silicon carbide (space group F-43m), Sc_Si at the C-core Lomer edge dislocation, Burgers vector 1/2⟨110⟩, line along ⟨110⟩, glide plane (001), core structure: 5/7 ring, one defect per 12.3 Å of line
functional: r2SCAN
remark: the crystal between the cell's cores is strongly sheared
nearest-neighbor distance of Sc at the dislocation core, charge state -1: 2.18 Å
Löwdin atomic charge of Sc at the dislocation core (defect charge state -1): 1.16 e
distance r from the core center, most stable site, charge state -1: 3.0 Å
percentage excess in Voronoi volume, in the pristine core, at its preferred site in charge state -1: 19.8 %